First-principles data

According to r²SCAN+rVV10 with HSE06 band edges, the monoclinic Y2MoO6(010)/rhombohedral Al2O3(11-23) interface has a barrier height for holes going from Y2MoO6 to Al2O3 of -0.107 eV and a barrier height for electrons going from Al2O3 to Y2MoO6 of -4.97 eV. According to r²SCAN+rVV10, cubic TaIr3(110)/orthorhombic HfGeTe4(010) has a shortest film–substrate distance of 2.60 Å and an interface dipole of 0.245 eV.